r²SCAN predicts that As₂Nb₃P₂Ta [C2, No. 5] has a lattice constant a of 4.800 Å, a lattice constant b of 11.61 Å and a lattice constant c of 4.800 Å.